Simulation summary

Q: What does PET-OMat-S (machine-learned potential) give for orthorhombic Sn₂CdPbTe₃Se (Pmmm)?
A: The isotropic shear modulus μ (Hill approximation) is 19.90 GPa, the polycrystalline Young's modulus (Hill) is 51.55 GPa, the maximum phonon frequency at Γ (simulation cell) is 115.0 cm⁻¹, the Poisson's ratio (Voigt–Reuss–Hill average) is 0.295, the vL (polycrystal) is 3.183 km/s and the aggregate shear-wave velocity VS is 1.716 km/s.

Q: What does HSE03 give for hexagonal NbTa₃C₂N₂(112̄0) (P6̄m2) (6.0 Å thick film)?
A: The E_vac − EF is 4.33 eV.

Q: What does rVV10 give for tetragonal U-Ir-In compound U₂Ir₂In (P4/mbm)?
A: The DOS within ~0.4 eV of EF is 2.068 states/eV per atom, the spin polarization near the Fermi level is 52.86 % and the largest local spin magnetic moment μ_spin is 1.414 μB.

Q: What does PBEsol give for an Au dopant on a Fe site (site 1 of 2) in tetragonal Fe-Ni compound Fe₃Ni (I4/mmm) (1 of 27 replaced)?
A: The DOS within ~0.4 eV of EF is 1.243 states/eV per atom, the spin polarization near the Fermi level is -16.07 % and the largest local spin magnetic moment μ_spin is 2.514 μB.

Q: What does r2SCAN give for a (100)-oriented surface of tetragonal SrYSb (strontium yttrium antimonide) (I4/mmm) (9.5 Å thick film)?
A: The E_vac − EF is 3.04 eV.

Q: What does HSE06 give for orthorhombic SnGeN₂ (Ima2)?
A: The electron effective mass is 0.26 m₀.

Q: What does rMS-RPBEl give for a neutral Sb monovacancy (site 3 of 6) in trigonal In₂GaSb₃ (indium gallium antimonide) (P3m1) (36-site supercell, all Δμ = 0 relative to the elemental phases) (remark: doubtful: it includes the strain energy of another functional's geometry)?
A: The defect formation energy is 2.24 eV.

Task: estimate the MACE-MPA-0 (machine-learned potential) result for cubic Mn₃Fe₈Si₅ (manganese iron silicide) (Pm3̄m).
Answer: heat of formation -0.37 eV/atom

Q: What does r2SCAN give for trigonal Mn-Pt-Ni compound Mn₂PtNi₉(0001) (P3̄m1) (18.4 Å thick film) (remark: doubtful: it includes the strain energy of another functional's geometry)?
A: The surface formation energy is 2.09 J/m2.

Task: estimate the WC+SOC result for a (10-10) film of Sc3Pt2 (about 12 Å thick, with Ag for the outermost Pt).
Answer: calculated band gap 0.00 eV

Task: estimate the HSE06+D3(BJ) result for a sheet of Nb3S4 (P-3m1) (2 layers).
Answer: DOS within ~0.2 eV of EF 0.241 states/eV per atom

Q: What does PBEsol give for monoclinic HgK₂SeTe (P2₁/m)?
A: The direction-averaged hole mass mh (harmonic mean) is 0.292 m₀, the isotropic shear modulus μ (Hill approximation) is 5.28 GPa, the polycrystalline Young's modulus (Hill) is 14.17 GPa, the Poisson's ratio (Voigt–Reuss–Hill average) is 0.341 and the vL (polycrystal) is 2.235 km/s.

Task: estimate the SOGGA11 result for orthorhombic Ru₃Co₂MnCa₃P₆ (F222).
Answer: DOS within ~0.4 eV of EF 0.453 states/eV per atom

Task: estimate the vdW-DF2 result for a (001) slab of Mg-Zr-Zn compound Mg₂Zr₂Zn (thickness ≈ 10 Å, indices referred to the ordered cell, In substituted for the outermost Mg).
Answer: DOS within ~0.2 eV of EF 1.214 states/eV per atom

Task: estimate the r²SCAN+rVV10 result for the (100) surface of Rb3Mn2Br7 (I4/mmm) (7.9 Å film) (remark: not the ground state).
Answer: EA 2.80 eV

Q: What does PBEsol give for tetragonal Ca-Y-Pt compound CaYPt₂ (P4/mmm)?
A: The heat of formation is -1.02 eV/atom.

Q: What does r2SCAN give for a (110)-oriented surface of tetragonal Zr₂TiNb₂N₅ (zirconium titanium niobium nitride) (I4mm) (4.4 Å thick film)?
A: The surface formation energy is 1.38 J/m2.

Task: estimate the HISS result for a neutral Sn antisite on the Ge site (next to 4 Sn) in triclinic Si₇Ge₃Sn₄ (P1) (28 atoms per supercell).
Answer: calculated gap between the highest occupied and lowest unoccupied levels 0.079 eV

Task: estimate the optB88-vdW result for the (11-20) surface of NaBC (P63/mmc) (4.2 Å film).
Answer: EA 2.42 eV

Task: estimate the HSE06 result for monoclinic Sr-Au-Sn compound SrAu₂Sn₂(010) (P2₁/m) (6.9 Å thick film) (remark: doubtful: it includes the strain energy of another functional's geometry).
Answer: surface formation energy 0.71 J/m2

Q: What does r2SCAN give for a (001)-oriented surface of orthorhombic LiO₂ (lithium oxide) (Pbca) (3.7 Å thick film)?
A: The VBM depth below vacuum is 6.50 eV.

Q: What does r2SCAN give for rhombohedral Bi₂AsSe (R3̄m)?
A: The a-axis lattice constant is 4.127 Å and the c-axis length is 22.45 Å.

Q: What does SevenNet-l3i5+D3(BJ) (machine-learned potential) give for monoclinic Sb₂TeSe₄ (C2/m)?
A: The isotropic shear modulus μ (Hill approximation) is 8.32 GPa, the polycrystalline Young's modulus (Hill) is 20.53 GPa, the maximum phonon frequency at Γ (simulation cell) is 225.5 cm⁻¹ and the Poisson's ratio (Voigt–Reuss–Hill average) is 0.234.

Q: What does WC give for orthorhombic Mg-Au-Cu compound Mg₂Au₃Cu(010) (Cmmm) (13.4 Å thick film) (remark: doubtful: it includes the strain energy of another functional's geometry)?
A: The surface formation energy is 1.25 J/m2.